Computed values

RbGeI3 in R3m by DD-r²SCANH with spin-orbit coupling -> calculated band gap 5.41 eV
Mg3AsP in R-3 by HSE06+D3 -> calculated band gap 1.44 eV
PbSe4 in P1 by r²SCAN+rVV10 -> energy of formation -0.23 eV/atom
BaSrO2 in R-3m by r2SCAN -> volume 19.2 Å³/atom